{"compound": "Si₁₅CS₃₂", "space_group": "No. 82", "method": "B3LYP", "ΔH_f [eV atom⁻¹]": -0.60}
{"compound": "olivine-type Mg₂SnSe₄", "method": "r²SCAN", "r2SCAN electronic dielectric constant": 6.15}
{"compound": "Ag₂ZnGeTe₃S", "space_group": "No. 8", "method": "HSE06+D3", "ΔH_f [eV atom⁻¹]": -0.21}
{"compound": "Zn₈TeSe₇", "space_group": "No. 216", "method": "HSE06", "ΔH_f [eV atom⁻¹]": -0.83}